Calculated properties

Calculations on Ga2In4AsSb5 (space group Pmm2, no. 25) with PBEsol yield a heat of formation of -0.09 eV per atom. Calculations on Mn2CuIn (space group F-43m) with r²SCAN yield a heat of formation of -0.04 eV per atom.